DFT results

According to B3LYP, a neutral In-on-Ga antisite defect (In_Ga) in CuAu-I ordered InGaAs2 (32-atom host supercell) has a computed widest gap near the Fermi level of 1.379 eV and a computed gap between filled and empty levels of 1.379 eV. As measured, Ga0.5In0.5As (alloy) has a band gap of 0.8 eV (polycrystal, 100 K, direct, n = 5e16 to 2.5e18 cm-3, photoconductivity).